[HSE06 (relaxed in HSE06)] one added water molecule, intact or split into two hydroxyls, in amorphous Ga-Zn oxide (Ga:Zn = 1:1), E_F at the CBM, relative to gas-phase H2O (remark: a learned potential made the glass; not checked against measurements, and a related check on crystals missed; without dispersion): standard deviation of the formation energy over sites neighboring voids, charge state 0, as two OH groups = 0.44 eV, standard deviation over sites beside voids of the formation energy, charge 0, intact molecule = 0.21 eV